DFT results

Q: What does DFT-r2SCAN give for AgRhMo2O8 [P-3m1]?
A: The energy separation between the two highest valence bands is 0.04 eV.